Computed values

monoclinic HfO2 (P21/c), Au on Hf's site, net spin 1 μB at charge -2 and 0 μB at charge -3
functional: DFT-r2SCAN
remark: it has rearranged away from the named sites; such energies were too low in their lab check
vertical emission energy for radiative electron capture at charge state -2: 0.22 eV
vertical optical ionization energy, electron to the conduction band, initial charge state -3: 3.69 eV

wurtzite GaN (P63mc), Cd on Ga's site next to a vacancy of N, net spin 0 μB at charge +2 and 1 μB at charge +1
functional: DD-r2SCAN
remark: one charge is never the lowest (negative U); such values missed their lab check
vertical emission energy for radiative electron capture at charge state +2: 1.87 eV
vertical optical ionization energy, electron to the conduction band, initial charge state +1: 3.62 eV
Eem for hole capture at q = +1 (vertical, if radiative): 0.07 eV
optical ionization energy (vertical) for hole detrapping from charge +2: 1.82 eV